Computed values

With r2SCAN+rVV10, we obtain for C24H28Nd2O26 (space group P-1) an average Bader volume of Nd of 15.8 Å3, an average Bader volume of H of 2.7 Å3, an average Bader volume of C of 7.9 Å3 and an average Bader volume of O of 16.4 Å3.
Calculations on Al2Pd3La (space group Cmcm) with r2SCAN meta-GGA yield an average Bader volume of La of 22.6 Å3, an average Bader volume of Pd of 24.8 Å3 and an average Bader volume of Al of 8.1 Å3.
Calculations on CeSrLiS3 (space group Pnma) with r2SCAN meta-GGA yield an average Bader volume of Li of 3.2 Å3, an average Bader volume of Sr of 18.9 Å3, an average Bader volume of Ce of 20.3 Å3 and an average Bader volume of S of 30.9 Å3.
Calculations on Nb2AgTe4 (space group Pm) with r2SCAN+rVV10 yield an average Bader volume of Ag of 23.2 Å3, an average Bader volume of Nb of 15.8 Å3 and an average Bader volume of Te of 31.6 Å3.